Q: What does r2SCAN+rVV10 give for CFN (P4/nmm)?
A: The calculated smallest valence-to-conduction band gap at the same k-point is 6.115 eV.

Q: What does r2SCAN meta-GGA give for Cr2Mn3Al (P4/mmm) (at 2.5 GPa)?
A: The volume per atom is 11.1 Å³ per atom.

Task: estimate the BLYP result for Sc2FeZn4Ge2 (I4/mmm) (no spin).
Answer: density of states within about 0.4 eV of the Fermi energy 0.674 states/eV per atom

Task: estimate the PBEsol+D3 result for ordered In0.5Ga0.5P (Pmm2).
Answer: density of states within about 0.2 eV of the Fermi energy 0.351 states/eV per atom and mean carrier speed at the Fermi energy 10.25 10⁵ m/s

Q: What does DFT (PBEsol) give for TiMnRuAl (F-43m) (spins up-up-down-down)?
A: The volume per atom is 13.3 Å³ per atom.

Task: estimate the DFT (PBEsol) result for Sc3Mn2Ag (P4/mmm).
Answer: E_form -0.03 eV per atom

Q: What does r2SCAN+rVV10 give for Al3Ga4N4P3 (Imm2)?
A: The density is 4.153 g/cm3, the mean nearest-neighbor separation is 2.080 Å, the a-axis length is 3.475 Å, the b lattice parameter is 3.477 Å, the c lattice constant is 33.67 Å and the mean first-shell distance at the Ga site is 2.014 Å.

Q: What does WC give for CsMnFeCl6 (P-31c) (remark: not the ground state; doubtful: it includes the strain energy of another functional's geometry)?
A: The ΔE relative to the P312 configuration is -0.041 meV per atom.

Task: estimate the r2SCAN meta-GGA result for LaZr2Ge (Cmcm).
Answer: volume per atom 25.3 Å³ per atom

Q: What does r2SCAN meta-GGA give for Ti3Ni2Si3Ge (Cm)?
A: The density of states within about 0.2 eV of the Fermi energy is 0.443 states/eV per atom.

Task: estimate the HSE06 hybrid DFT result for Rb3NiO2 (P42/mnm) (+1.5% uniaxial strain along [110]).
Answer: magnetization M 0.17 μ_B/atom

Task: estimate the HISS result for Co (P4132) (-1.2% biaxial strain in the (001) plane).
Answer: density of states within about 0.4 eV of the Fermi energy 0.246 states/eV per atom, spin polarization near EF -30.45 % and largest local magnetic moment (spin contribution) 2.032 μB
Measurements on unstrained Co (phase not stated) find an ordered moment of 1.71 μB (for Co, spin moment, 3d plus 4s, neutron diffraction).

Task: estimate the DFT-LDA result for C2Cl16Si6 (P-1) (at 4.5 GPa) (remark: doubtful).
Answer: hole effective mass (harmonic mean over directions) 2.382 m_e

Task: estimate the DFT-LDA result for CaPd4O8 (R-3m).
Answer: volume per atom 13.4 Å³ per atom

Task: estimate the HSE06 hybrid DFT result for ScRh5Sb (P4/mmm).
Answer: density of states within about 0.2 eV of the Fermi energy 0.543 states/eV per atom

Q: What does WC give for Ru2Al3 (I4/mmm) (remark: doubtful: the average over energy may be far from the value at the Fermi level itself, and can even change the other way)?
A: The density of states within about 0.2 eV of the Fermi energy is 0.262 states/eV per atom.

Task: estimate the PET-OMat-S+D3(BJ) (machine-learned potential) result for xenon (P63/mmc).
Answer: volume per atom 63.1 Å³ per atom

Task: estimate the WC result for LaFe2Ga (P63/mmc).
Answer: density of states within about 0.2 eV of the Fermi energy 1.016 states/eV per atom, spin polarization near EF -35.37 % and largest local magnetic moment (spin contribution) 2.010 μB

Task: estimate the rev-vdW-DF2 result for IBr3 (P-1).
Answer: hole effective mass (harmonic mean over directions) 1.833 m_e

Task: estimate the HLE17 result for Sr2SnBr8 (C2/m).
Answer: calculated smallest valence-to-conduction band gap at the same k-point 1.190 eV

Q: What does DFT (PBEsol) give for CaPdF5 (Immm)?
A: The density of states within about 0.2 eV of the Fermi energy is 0.241 states/eV per atom.

Task: estimate the r2SCAN meta-GGA result for Sr3Mg2Ag2Bi4 (P-3m1) (-2.4% biaxial strain in the (0001) plane).
Answer: volume per atom 30.2 Å³ per atom

Q: What does DFT (PBEsol) give for BeAs2 (C2/c) (+1.6% biaxial strain in the (001) plane)?
A: The calculated smallest valence-to-conduction band gap at the same k-point is 0.215 eV.

Task: estimate the HSE06 hybrid DFT result for PdAl2 (Fm-3m) (at 8 GPa).
Answer: density of states within about 0.2 eV of the Fermi energy 0.316 states/eV per atom and mean carrier speed at the Fermi energy 12.65 10⁵ m/s

Task: estimate the rVV10 result for Hf2TiV2Se10 (P-3m1).
Answer: G_VRH 21.49 GPa, Hill-averaged Young's modulus 54.44 GPa, elastic stiffness c11 97.05 GPa, elastic stiffness c12 31.01 GPa, elastic stiffness c13 17.49 GPa and elastic stiffness c33 48.64 GPa

Task: estimate the PET-MAD-S 1.6 (machine-learned potential) result for Ta4AuC2As (P-6m2) (+0.8% biaxial strain in the (0001) plane).
Answer: volume per atom 14.6 Å³ per atom

Q: What does HSE12s give for NbPd2 (Immm) (at 3 GPa)?
A: The density of states within about 0.2 eV of the Fermi energy is 0.479 states/eV per atom and the mean carrier speed at the Fermi energy is 6.757 10⁵ m/s.

Q: What does HSE06 hybrid DFT give for HfVSb (I4/mmm)?
A: The calculated Eg is 0.00 eV.

Q: What does DFT (PBEsol) give for Mo2CrRuN4 (P-3m1) (P-3m1 order with 9% unlike pairs)?
A: The E_form is -0.27 eV per atom.

Task: estimate the HSE06 hybrid DFT result for KNaBi2Ti4O12 (Amm2).
Answer: volume per atom 13.1 Å³ per atom

Task: estimate the r2SCAN meta-GGA result for HfTiPd2Ge4 (P4mm) (on the lattice of HfTiNi2Ge4).
Answer: mean nearest-neighbor separation 2.611 Å and average of the 12 shortest interatomic distances from the Pd site 2.718 Å

Q: What does PET-MAD-S 1.6 (machine-learned potential) give for Au2TlInS4 (P2221)?
A: The E_form is -0.28 eV per atom.